Simulation summary

Q: What does DD-PBE0 on HSE06 geometries give for a substitutional Nb impurity at the Hf site next to a substitutional F impurity at the O site in monoclinic HfO2 (charge +1, spin 1/2, on the O site with 3 Hf at a mean 2.08 Å, about C1 symmetry, nucleus: Hf with 7 O at 2.03 to 2.28 Å, 3.35 Å from the atom with the most spin)?
A: The spin-up minus spin-down electron count in the atom's Voronoi cell is 0.002 electrons.